{"compound": "CsPbCO3F", "space_group": "P-6m2, hexagonal", "method": "r2SCAN shifted to the HSE06 gap+SOC", "refractive index perpendicular to the c axis at 589 nm": 1.91, "refractive index n_c at 589 nm": 1.77}
{"compound": "GaNi2Sc4Ge4", "space_group": "C2/m, monoclinic", "method": "r²SCAN", "absorption cross section per unit volume of a small sphere in water from 400 to 700 nm [μm²/μm³]": 13, "absorption cross section per unit volume of a small sphere in water from 700 to 1350 nm [μm²/μm³]": 4.5}
{"compound": "In3Ti3Sc", "space_group": "P63/m, hexagonal", "method": "r²SCAN", "relative change in magnetic moment per unit volumetric strain, (dM/M)/(dV/V)": 1.44, "bulk modulus B [GPa]": 85.6}
{"compound": "Sr2Ca2Sb2S", "space_group": "I4/mmm", "method": "r2SCAN+rVV10", "shortest Ca–S bond length [Å]": 2.58, "shortest Sr–S bond length [Å]": 3.00, "shortest Sr–Sb bond length [Å]": 3.32}